Calculated properties

- MnNi$_5$Zn$_6$ [Immm]: PBEsol+DMFT maximum PM-phase persistent d-shell moment 3.084 Bohr magnetons, max. instantaneous d moment 3.289 Bohr magnetons
- CoNi4 [I4/m], +4.5% shear strain between [110] and [001]: PBEsol+DMFT maximum PM-phase persistent d-shell moment 1.252 Bohr magnetons, max. instantaneous d moment 1.742 Bohr magnetons, quasiparticle mass enhancement 2.575
- NbS$_2$ [C2/m]: PBEsol+DMFT maximum PM-phase persistent d-shell moment 0.149 Bohr magnetons, max. instantaneous d moment 1.674 Bohr magnetons, quasiparticle mass enhancement 1.115
- Mo$_2$Si [P$\bar{3}$1m]: PBEsol+DMFT maximum PM-phase persistent d-shell moment 0.062 Bohr magnetons, max. instantaneous d moment 1.762 Bohr magnetons, quasiparticle mass enhancement 1.109
- PdTeI$_2$ [P2$_1$/m], sheared by +2.25% between the [100] and [010] axes: PBEsol+DMFT maximum PM-phase persistent d-shell moment 0.000 Bohr magnetons, max. instantaneous d moment 0.713 Bohr magnetons, quasiparticle mass enhancement 1.011
- ZrMoWN$_3$ [Imm2], in the ZrMoCrN$_3$ lattice: PBEsol+DMFT maximum PM-phase persistent d-shell moment 0.153 Bohr magnetons, max. instantaneous d moment 1.650 Bohr magnetons, quasiparticle mass enhancement 1.080
- Co3Sn2 [P4/mmm], on the lattice of Co3Ga2: PBEsol+DMFT maximum PM-phase persistent d-shell moment 1.086 Bohr magnetons, max. instantaneous d moment 1.614 Bohr magnetons, quasiparticle mass enhancement 2.480
- PtMo$_2$Se$_4$Te$_2$ [P$\bar{6}$m2]: PBEsol+DMFT maximum PM-phase persistent d-shell moment 0.000 Bohr magnetons, max. instantaneous d moment 1.767 Bohr magnetons, quasiparticle mass enhancement 1.012
- SrPbLa2CoTe2O12 [R3, #146]: PBEsol+DMFT maximum PM-phase persistent d-shell moment 2.858 Bohr magnetons, max. instantaneous d moment 2.887 Bohr magnetons
- B2 NiHf: PBEsol+DMFT maximum PM-phase persistent d-shell moment 0.065 Bohr magnetons, max. instantaneous d moment 1.054 Bohr magnetons, quasiparticle mass enhancement 1.152
- CoNi$_5$Al [I4mm]: PBEsol+DMFT maximum PM-phase persistent d-shell moment 1.280 Bohr magnetons, max. instantaneous d moment 1.749 Bohr magnetons, quasiparticle mass enhancement 2.593
- LiRuO3 [R-3m]: PBEsol+DMFT maximum PM-phase persistent d-shell moment 0.299 Bohr magnetons, max. instantaneous d moment 1.612 Bohr magnetons, quasiparticle mass enhancement 1.275
- LiHfRhGe [F$\bar{4}$3m]: PBEsol+DMFT maximum PM-phase persistent d-shell moment 0.018 Bohr magnetons, max. instantaneous d moment 1.200 Bohr magnetons
- BaRhBiO$_6$ [P312]: PBEsol+DMFT maximum PM-phase persistent d-shell moment 1.255 Bohr magnetons, max. instantaneous d moment 1.823 Bohr magnetons
- Co$_2$O [Pnnm], in the Co$_2$N lattice: PBEsol+DMFT maximum PM-phase persistent d-shell moment 1.214 Bohr magnetons, max. instantaneous d moment 1.802 Bohr magnetons, quasiparticle mass enhancement 3.461
- TiBrI$_2$ [Ama2]: PBEsol+DMFT maximum PM-phase persistent d-shell moment 0.821 Bohr magnetons, max. instantaneous d moment 1.532 Bohr magnetons, quasiparticle mass enhancement 2.148